Calculated properties

With r²SCAN, we obtain for the neutral S vacancy (site 3 of 5) in a sheet of W2MoS5Se (supercell size: 27 atoms) (remark: doubtful) an ionisation energy of 5.79 eV.